r²SCAN + defect scattering theory predicts that chlorine displaced off-center from the calcium lattice site in CaSi (calcium monosilicide) (space group #63) (remark: not checked against measurements) has a Δρ_0,avg/c in the dilute limit of 67.3 μΩ cm per at.%, an a-axis residual resistivity per atomic percent in the dilute limit of 67.5 μΩ cm per at.%, a dρ_0,b/dc (c → 0) of 94.0 μΩ cm per at.% and a c-axis residual resistivity per atomic percent in the dilute limit of 40.3 μΩ cm per at.%.
HSE06 on r²SCAN+rVV10 geometries gives a free-standing (001) film of 4 cation layers cut from polar orthorhombic (Pca21) Hf0.5Zr0.5O2 (polar axis c, Hf and Zr in alternate planes, with 2 × (O replaced by 2 F) on each face per 26 Å² cell, faces named by its polarization as cut) (remark: not checked against measurements) an energy of the uncleaved crystal above the bulk monoclinic phase (space group P21/c) of 67.1 meV per cation.
HSE06 on r²SCAN geometries gives a Ga atom (bonded to 4 O; 3.13 Å from the defect) at an O vacancy holding one H (charge +1; as H on metal; the missing O was bonded to 1 In and 2 Ga; nearest metals Zn at 2.0 Å, In at 2.3 Å, Ga at 2.7 Å, Ga at 3.1 Å and Ga at 3.4 Å) in amorphous multicomponent oxide with In, Ga and Zn cations in a mole ratio of 1:4:1 (remark: such values missed their lab check; a learned potential made the glass; includes a lasting rearrangement of the glass) a ⁷¹Ga quadrupolar coupling constant C_Q of 14.0 MHz.
HSE06 hybrid DFT gives a Si vacancy near the Si₃N₄/Si(001) interface (distance to interface 2: 5.5 Å, within Si, site coordination: 4 Si, Fermi level: Si VBM, reference phase: Si) (remark: one site in one model; not checked against measurements) a defect formation energy E_f for q = 0 of 2.62 eV, a defect formation energy E_f for q = -1 of 3.70 eV and a defect formation energy E_f for q = -2 of 5.00 eV.
scalar-relativistic r²SCAN gives an isolated neutral F–Ca atom pair (calcium projectile, fluorine target at rest, energies in the laboratory system, classical scattering by the repulsive branch of the lowest state identified) (remark: not checked against measurements) a cross-section for nuclear stopping at an energy of 311 eV of 300 eV Å², a cross-section for nuclear stopping at an energy of 933 eV of 521 eV Å², a cross-section for nuclear stopping at an energy of 3110 eV of 822 eV Å² and a cross-section for nuclear stopping at an energy of 9329 eV of 991 eV Å².
B3LYP-D4/C-PCM with no outer waters predicts that the [Sn(C₂H₃O₂)(OH)₅]²⁻ dianion in the aqueous phase (octahedral, singlet, ligand bound by 1 carboxyl O; ligand, in any protonation state: acetate) has an O–H bond length for the most positively charged H of 0.969 Å, a zero-point energy (ZPE) of 299.3 kJ/mol and a coordination number of Sn of 6.
GGA-PBEsol predicts that interstitial N at the coincidence interface of Al3Sc(111) with N-terminated WC-type TaN(0001) (solute coverage 1 atom per 0.87 nm², 1:4 coincidence cell, 0° rotation, TaN strained -1.6% and -1.6%) (remark: the same calculation in r2SCAN missed its lab check; an idealized interface, with no sites tried inside the TaN; the conductor would break within itself first; the fracture surfaces are metastable) has a solute-induced change in the work of separation per solute atom in the Rice-Wang model, solute on the Al₃Sc side after fracture (negative = embrittling) of -0.43 eV.
PBEsol ΔSCF on r²SCAN+rVV10 geometries gives a C atom (in C7H10Ru; bonded to 3 H and C) of the adsorbed product of the step Si-H* + Ru(EtCp)(dmpd) → Si-Ru(EtCp)* + Hdmpd (dmpd = 2,4-dimethylpentadienyl) on hydrogen-passivated Si(100)-2×1 surface with a single H on every dimer atom (θ = 0.85 nm⁻²) (remark: not checked against measurements; the product may have lower forms) a core-level C 1s binding-energy shift (relative to C bonded to 3 H and C in gaseous Ru(EtCp)(dmpd), 1.52 Å from its heavy neighbour) of -0.62 eV.